wurtzite cadmium sulphide (P6_3mc, hexagonal); DFT-PBE; calculated bandgap energy: 1.25 eV; vs experiment: band gap 2.5 eV (wurtzite, bulk)
MgCdTe2 (P3m1), (11-20) surface, 9.2 Å film; PBE+D4 (remark: doubtful: it includes the strain energy of another functional's geometry); E_surf: 0.38 J/m²
YLuN2 (P4/mmm, tetragonal); PET-MAD-S 1.6 (machine-learned potential); bulk modulus B0: 155 GPa
Ta2AsP (Imm2), neutral P vacancy, 36-atom cell; DFT-PBE; average nearest-neighbor outward relaxation at the defect site: 0.011 Å; greatest distance moved by any host atom: 0.061 Å
Mg5ZnO6 (C2/m); rigid-ion Morse (force field); mean atomic volume: 9.4 Å³ per atom
Mg2SSe (R3m, rhombohedral), (11-20) facet, 10.3 Å film; DFT-HSE06; calculated bandgap energy: 3.77 eV
RuCuAl4 (P4/nmm, tetragonal); SevenNet-0 (machine-learned potential); E_f: -0.30 eV/atom
Ta2WMo (Immm, orthorhombic), (010) facet, 9.2 Å film; DFT-r2SCAN; DOS within ~0.2 eV of EF: 0.689 states/eV per atom